Task: estimate the r²SCAN+rVV10 result for wurtzite GaN with 4.17% B on the cation sublattice (0 GPa, one Ga46B2N48 quasirandom supercell, spatially uniform +P to −P switching through P6_3/mmc) (remark: not checked against measurements).
Answer: polarisation switching barrier 472.4 meV per formula unit and total energy change on polarization reversal with the dopant configuration frozen 0.0 meV per formula unit

Q: What does ωB97M-V/SMD//B3LYP-D4 with 12 explicit outer waters give for [Ba(H2PO4)(H2O)8]⁺ in aqueous solution (tricapped trigonal prismatic, singlet, ligand bound by 1 phosphoryl O, protonated at phosphoryl O ×2; ligand, in any protonation state: phosphate)?
A: The total outer-water charge (IAO) is 0.45 e.

Q: What does DFT (PBEsol) give for an adsorbed Ru monomer on a pseudomorphic Ta double layer on W(110) (remark: not checked against measurements; the added element's arrangement is assumed)?
A: The lowest-barrier direction's hop activation energy is 0.638 eV.

Q: What does harmonic transition-state theory on r²SCAN+rVV10//rev-vdW-DF2 give for AlI3* → AlI2* + I* on Mo(111) (remark: the same calculation in rev-vdW-DF2 missed its lab check on barriers; it probably has a faster way to split)?
A: The log₁₀ of the forward rate constant kf (s⁻¹) at 200 °C is 11.4, the log₁₀ of the forward rate constant kf (s⁻¹) at 300 °C is 11.5, the log₁₀ of the forward rate constant kf (s⁻¹) at 400 °C is 11.6, the lg(k_rev/s⁻¹) at 300 °C, site-normalised, unit coverages is 5.1 and the log10 γ at 300 °C, γ = reaction probability per gas-surface collision is 0.0.

Q: What does HSE06-D3(BJ)//r²SCAN+rVV10 give for the reaction O-[C4H12NSi]* + HfCp2Cl2 → O-Hf(C5H5)2Cl* + [C4H12NSi]Cl (HfCp2Cl2 = dichlorobis(cyclopentadienyl)hafnium) at a full inhibitor layer of bis(dimethylamino)dimethylsilane (bound by SiMe2(NMe2)2 + H* → SiC4H12N* + C2H7N; 2.1 per nm²), less one molecule per cell, on a-SiO2 with an OH site density of 4.1 sites/nm² (A = 1.45 nm² per cell) (remark: not checked against measurements; one patch of a glass that a learned potential made; the reference layer relaxed to a lower form; the slab has a lower form)?
A: The ΔE, separated reactants → adsorbed products is -0.07 eV and the reaction energy to the fully separated products, referenced to the separated reactants is 0.19 eV.

Q: What does optB88-vdW//rev-vdW-DF2 give for the reaction NbCl2* + H* → NbCl* + HCl* on Si-terminated NbSi2(10-12) (remark: this method puts whole depositions too far uphill; the surface itself rearranges)?
A: The reaction energy with each species adsorbed separately is 1.53 eV.

Q: What does HSE06 hybrid DFT give for W on In's site next to a vacancy of In in InGaZnO4 (P2/m) (Ga and Zn ordered in rows, charge +1, spin 1/2, on the In site with 6 O at a mean 2.19 Å and the In site with 6 O at a mean 2.19 Å, about C1 symmetry, nucleus: In with 6 O at 2.13 to 2.24 Å, 5.06 Å from the atom with the most spin) (remark: the isotropic part lacks core polarization)?
A: The indium-115 isotropic HFC constant is -4.89 MHz and the b(¹¹⁵In) (A∥ = a + 2b) is 0.25 MHz.

Q: What does optB88-vdW//rev-vdW-DF2 give for CH3CH2OH* → CH3CHOH* + H* on Co(0001) (remark: the same calculation in rev-vdW-DF2 missed its lab check)?
A: The energy barrier for the surface reaction from the adsorbed initial state is 0.94 eV and the energy of the activated complex relative to the reactant in the gas phase is 0.24 eV.